Simulation summary

N_O in low-density a-InGaZnO4 (5.53 g/cm³) (O site originally coordinated by Ga (1.90 Å), two Zn (2.02 and 2.12 Å) and In (2.11 Å)) was studied in HISS (remark: a learned potential made the glass; not checked against measurements, and a related check on crystals missed; a single hole may be bound too weakly; one site in one model), where its (+1/0) charge transition level below the CBM equals 1.01 eV, its (0/-1) charge transition level below the CBM equals 1.52 eV, its (+1/0) charge transition level above the VBM equals 2.56 eV and its (0/-1) charge transition level above the VBM equals 2.05 eV.
Within HSE06 + Boltzmann transport with a constant mean free path, Rh5Ti3 (space group #55) (at the r2SCAN equilibrium geometry, lattice constants ordered c < a < b) (remark: not checked against measurements) is found to have a transverse orbital magnetoresistance Δρ/ρ at Bλ = 100 T nm (averaged over three axes) of 2.1 %, a transverse orbital magnetoresistance Δρ/ρ at Bλ = 1000 T nm (averaged over three axes) of 43 %, a longitudinal orbital MR (three-axis average, field × mean free path = 100 T nm) of 0.89 % and a longitudinal orbital MR (three-axis average, field × mean free path = 1000 T nm) of 15 %.
RuSn2 (space group #140) (r2SCAN lattice parameters and atomic positions) was studied in PBEsol + Boltzmann transport with a constant mean free path (remark: the same calculation in r2SCAN missed its lab check), where its apparent charge-carrier density from the modulus of the mean Hall constant at 295 K equals 4.96 ×10²² cm⁻³ and its carrier Hall mobility normalised to a mean free path of 1 nm at 295 K equals 1.18 cm²/(V s).
Within ωB97M-V//ωB97X-D3(BJ), the gas-phase dissociation SiF(NMe2)3⁺ → Si(NMe2)3 + F⁺ (remark: not checked against measurements) is found to have a reaction energy for dissociation at 0 K of 16.90 eV.
Within r2SCAN on r2SCAN+rVV10 geometries, the adsorbed product of the step O-H* + HfCl4 → O-HfCl3* + HCl on (111) facet of In2O3 in the bixbyite structure, hydroxylated to 3.4 bridging OH per nm² (adsorbed at an areal density of 0.56/nm²) (remark: the product may have lower forms) is found to have a change in vacuum level on adsorption (after minus before) of 1.24 eV.
a shorted PbTiO3-based FeCAP (P4mm phase, (001) orientation) with Pt(001) electrodes (13 cation planes thick, ending in PbO, fcc Pt strained to fit the film, abrupt single-domain model, planes counted from the interface that the polarization points away from) was studied in r2SCAN+rVV10 (remark: not checked against measurements), where its Fermi-level density of states of cation layer 13 equals 0.066 per eV per cation.
Within harmonic transition-state theory on r2SCAN+rVV10//rev-vdW-DF2, the surface reaction SiHCl3_ads → SiHCl2_ads + Cl_ads on NiSi(111), Ni/Si termination (remark: the same calculation in rev-vdW-DF2 missed its lab check on barriers; a lower path, on which other bonds change too, may exist) is found to have a log10 of the forward rate coefficient in s⁻¹ at 200 °C of 5.3, a log10 of the forward rate coefficient in s⁻¹ at 300 °C of 6.6, a log10 of the forward rate coefficient in s⁻¹ at 400 °C of 7.5, a log10 kb (s⁻¹ per site, unit coverages) at 300 °C of -6.8 and a log10 of the reaction probability per gas-surface collision at 300 °C of -6.0.
Ti in an interstitial position (Ti(i)) in indium(III) nitride (using elemental reference phases for the atomic chemical potentials) was studied in r2SCAN with HSE06 band edges (remark: an unsure finite-size correction; a lower state may be missing; not checked against measurements), where its midgap formation energy equals -2.45 eV and its most stable charge state with the Fermi level at midgap equals 4 e.
the Σ25 (710)[001] symmetric tilt grain boundary in bcc Mo was studied in r2SCAN (remark: this method missed its lab check), where its interfacial energy of the grain boundary equals 1.770 J m-2 and its grain-boundary free volume per unit area equals 0.18 Å.
subsurface interstitial C under the Al/Sc-terminated Al3Sc(111) surface (1.1 C atoms/nm², most stable site 2.15 to 4.3 Å deep) was studied in RPBE on rescaled rev-vdW-DF2 geometries (remark: the same calculation in rev-vdW-DF2 missed its lab check on pure metals; run without spin, though it may be magnetic), where its E_abs (C reference: CH4(g) − 2 H2(g), exothermic if < 0) equals 2.10 eV and its energy relative to the adsorbed state C* equals -0.13 eV.
Within r2SCAN, an In atom (neighbours O at 2.07, 2.17, 2.17, 2.17 and 2.29 Å; nearest metal Zn at 3.19 Å; 4.63 Å from the defect) at an O vacancy (charge +1; the missing O was bonded to 4 In; nearest metals In at 2.0 Å, In at 2.4 Å, In at 2.6 Å, In at 2.6 Å and Zn at 3.3 Å) in a-In–Ga–Zn–O with cation ratio In:Ga:Zn = 5:1:3 (remark: a learned potential made the glass; it may ionize in a larger cell) is found to have a s contribution to the local spin moment in the PAW sphere of 0.005 electrons, a p-electron spin moment of the atom within its PAW sphere of 0.002 electrons and a d-projected spin population within the atomic PAW sphere of 0.001 electrons.
CH2OH* → CHOH* + H* on the Si-terminated CoSi2(111) surface was studied in r2SCAN+rVV10//rev-vdW-DF2 (remark: not checked against measurements), where its energy of reaction with all species adsorbed separately equals -0.07 eV.
Within transition-state theory on optB88-vdW//r2SCAN+rVV10, tetrakis(dimethylamido)titanium adsorbed on a full inhibitor layer of (dimethylamino)trimethylsilane (bound by SiMe3(NMe2) → SiC5H14N* + ½ H2; 1.9 per nm²), less one molecule per cell, on bare Ru(0001) (1.57 nm² cell) (remark: not checked against measurements; with estimated vibrations) is found to have an Arrhenius Ea for molecular desorption at 250 °C of 1.68 eV, a log10 of the molecular desorption rate constant in s⁻¹ at 150 °C of 3.8, a log10 of the molecular desorption rate constant in s⁻¹ at 250 °C of 7.7 and a log10 of the molecular desorption rate constant in s⁻¹ at 350 °C of 10.2.
Ta(CH3O)3(NH3)* on the N-terminated ε-TaN(10-11) surface was studied in rev-vdW-DF2 (remark: this method missed its lab check), where its formation energy w.r.t. Ta(s) + CH4(g) + H2O(g) + NH3(g) + H2(g) equals -2.82 eV.
Within r2SCAN, Bi2Nb3S6 (space group #193) is found to have a unit-cell edge length a of 5.779 Å and a unit-cell edge length c of 17.395 Å.
One H2O molecule in SiOₓ (amorphous, x = 1.75, cell formula Si40O70) (guest stationary in the most stable position of one cell, its centre 2.71 Å from the nearest atom of the empty glass, nearest guest–host pair H–O at 1.90 Å) was studied in r2SCAN+rVV10 (remark: the glass is a bond-switching model), where its highest harmonic frequency of the guest (host atoms fixed) equals 3740 cm^-1, its guest harm. vib. freq. (2nd highest, glass fixed) equals 3670 cm^-1, its harmonic wavenumber ν̃ of the 3rd highest guest mode in a rigid glass matrix equals 1630 cm^-1, its 4th highest harmonic vibrational wavenumber of the guest in the rigid glass equals 580 cm^-1, its 5th highest harmonic vibrational wavenumber of the guest in the rigid glass equals 460 cm^-1 and its 6th highest harmonic vibrational wavenumber of the guest in the rigid glass equals 280 cm^-1.
Within ωB97M-V//ωB97X-D3(BJ), the gas-phase electron-impact dissociative ionization e + MoBr2(CO)2 → MoBr2(CO)⁺ + CO + 2e (remark: not checked against measurements) is found to have a thermochemical threshold Eth(0 K) of 9.67 eV.
Within BEEF-vdW on rev-vdW-DF2 geometries, an ordered monolayer of the carboxylic acid C9H18O2 (R-COOH → RCOO* + ½ H2, R = octyl) on bare (110)-oriented tantalum surface (Γ = 5.21 molecules nm⁻², 2/cell) (remark: this kind of calculation missed its lab check; such changes were mostly too negative; a carboxylate has bent over, and binds through its carbon too) is found to have a work-function modification Δϕ due to the coating of -1.49 eV.
N(CH3)2 adspecies on the Si termination of tetragonal MoSi2(112) was studied in rev-vdW-DF2, where its net charge of the adsorbed species by Bader analysis equals -0.73 e, its ΔΦ_ads at an area of 1.24 nm² per adsorbate equals -0.35 eV and its highest harmonic wavenumber of the adsorbate equals 3005 cm^-1.
Within HSE06 band edges on the r2SCAN+rVV10 line-up, a zero-bias junction of w-Al0.75Y0.25N(0001) with Si-terminated CoSi2(111) on both sides (8 cation planes thick, ordered alloy with zigzag chains of the rarer cation, fluorite-type CoSi2 strained to fit the film, abrupt single-domain model) (remark: this method missed its lab check; an electrode reconstructed) is found to have an electron Schottky barrier height with polarization pointing away from the interface of 1.06 eV, an electron SBH at the interface on the head side of the polarization vector of 1.63 eV, a φBp at the interface where P points from the electrode into the film of 2.99 eV and a hole Schottky barrier height with polarization pointing toward the interface of 2.42 eV.
Within r2SCAN on HSE06 geometries, substitutional Si on the Hf site (Si(Hf)) in ordered Hf0.5Zr0.5O2 (space group #7) (polar orthorhombic phase, Hf and Zr in alternate (001) planes, charge +1, spin 1/2, about C1 symmetry, nucleus: Zr with 7 O at 2.10 to 2.22 Å, 2.14 Å from the atom with the most spin) (remark: the isotropic part lacks core polarization; in a test radical the isotropic part was over 25% off the all-electron value) is found to have a ⁹¹Zr anisotropic hyperfine coupling constant b (A∥ = a + 2b) of 0.49 MHz.
vapor-phase HCHO addition to RuO4 producing RuO2(HCOO)(OH) was studied in ωB97X-D3(BJ) (remark: spin-contaminated), where its ΔS‡(298 K, 1 bar) relative to separated reactants on the singlet surface equals -127.2 J/(mol K) and its ZPE(TS) − ΣZPE(isolated reactants) for the singlet path equals -7.9 kJ/mol.
an Fe adatom on suspended graphene with a double vacancy in which 4 of the edge carbons are substituted by O (at its most stable site) was studied in r2SCAN+rVV10 (remark: a lower state that displaces an atom of the sheet isn't counted), where its distance of the atom from the monolayer mid-plane equals 0.18 Å, its Bader charge on the Fe atom equals 1.26 e, its Hirshfeld-partitioned spin magnetization on Fe equals 3.50 μ_B, its net spin moment equals 4 μ_B, its minimum Fe–O distance equals 1.88 Å and its minimum Fe–C distance equals 1.98 Å.
the transition state for diffusion of O into the Si-terminated MnP-type RhSi(011) surface (axes b < a < c, 1.3 O atoms/nm², between its most stable site up to 2.15 Å deep and that 2.15 to 4.3 Å deep) was studied in rev-vdW-DF2, where its vertical position of O above the clean surface's outermost atoms equals -2.79 Å, its distance from the oxygen atom to its nearest silicon neighbor equals 1.73 Å, its distance from the oxygen atom to its nearest rhodium neighbor equals 2.07 Å and its O Bader charge equals -1.50 e.